First-principles data

Compound & Symmetry & Functional & Average DOS within approximately ±0.4 eV of the Fermi level [states/eV per atom] & Spin polarization near the Fermi level [%] & Largest on-site spin moment [Bohr magnetons] \\
\hline
Ni$_{3}$Fe$_{2}$Mn & P4/mmm, tetragonal & AM05 & 1.141 & -17.69 & 2.542 \\